formula; system; functional; remark; per-cell infrared absorption intensity for light polarized normal to the surface [km/mol]
otherwise H-covered Si(001)-2×1; "band of the Ge-Si stretch of SiH3 bonded to Ge (mixed with the motion of the slab's own bonds; one mode per cell) at the reacting site after the step SiH3Cl(g) → SiH3* + Cl* (at the two atoms of one dimer (bare Ge and bare Ge)), 2.4 nm² cell"; rev-vdW-DF2; "not checked against measurements; the product may have lower forms"; 0.1